Compound, System, Theory, Remark, Result
Zn2SnO4 (P4122) with 3.12% H substitution for O (1.5×10²¹ cm⁻³), "periodic array of neutral dopants, site beside 3 Zn and 1 Sn, at the undoped r2SCAN lattice, site symmetry 1, no spin-orbit coupling", HSE06 on r2SCAN geometries, not checked against measurements, "dopant scattering potential for electrons (rms matrix element times cell volume, between states 0.81 Å⁻¹ apart and 1.69 eV from the band edge) 180 eV Å³"
OC(O)CC(O)O* → OC(O)CCO* + O* on Ir(100), -, rev-vdW-DF2, this method missed its lab check; the saddle has no imaginary mode on a rigid slab, activation barrier from the adsorbed reactant 0.77 eV
(010)-oriented YF3 surface, "reaction YBr2* + F* + HBr(g) → YBr3* + HF(g) at a top Y atom (originally bonded to 8 F), 1.66 nm² cell", HSE06-D3(BJ)//r2SCAN+rVV10, not checked against measurements, reaction energy of the ligand's uptake -0.06 eV
bare W(110), "band of the Mo-O stretch of O bonded to Mo and W (one mode per cell) at the reacting site after the step MoOCl4 → MoOCl3* + Cl*, 1.1 nm² cell", r2SCAN+rVV10, not checked against measurements; the product may have lower forms, "infrared intensity (per cell, field normal to the surface) 0.3 km/mol"